First-principles data

Q: What does PBEsol + Boltzmann transport with a constant mean free path give for La3Sn5 intermetallic (No. 63) (after r2SCAN structural relaxation, unit cell with b < a < c) (remark: the same calculation in r2SCAN missed its lab check)?
A: The apparent Hall density at T = 295 K based on the magnitude of the average RH is 1.17 ×10²² cm⁻³ and the Hall mobility μH at 295 K per nanometer of mean free path is 2.01 cm2/V·s.

Task: estimate the r2SCAN+rVV10 result for the etch step *AlF2 + HCl(g) → *AlF2-Cl + H (on 1 N) (HCl splitting its H-Cl bond) on AlN(0001), with three F for every four top Al atoms (periodic surface cell, 1.00 nm² in area) (remark: the polar slab has an unscreened field; the saddle covers only a later part of the step).
Answer: ZPVE correction to the activation barrier from the adsorbed state -0.05 eV and zero-point contribution to the energy of the transition state above the separated reactants 0.02 eV

Q: What does ωB97M-V/SMD//B3LYP-D4 give for the second TS of Si-N bond scission by HF in aqueous solution (Si(NH2)(OH)2-NHSiH3 cluster model of silicon nitride) (3 further explicit waters, etchant at 1 mol/L, associative path; at this point: H transfer)?
A: The Wiberg bond order (WBO) of the silicon–nitrogen bond to the leaving group is 0.53, the charge of the central Si in Knizia's intrinsic atomic orbital scheme is 1.87 e and the IAO charge on the leaving N is -1.03 e.

Task: estimate the PBEsol ΔSCF on r2SCAN+rVV10 geometries result for an O atom (bonded to H and C, and to Ta of the surface) of intact adsorbed MeOH on clean, distorted cubic TaN(100) surface (θ = 0.65 nm⁻²) (remark: not checked against measurements; the thin slab distorts; the surface is metastable, as it has a lower form; the slab is probably too thin, so it may be 0.4 eV off).
Answer: core-level O 1s binding-energy shift (relative to O bonded to H and C in gaseous MeOH, after adding the adsorbate-free surface's work function) -1.19 eV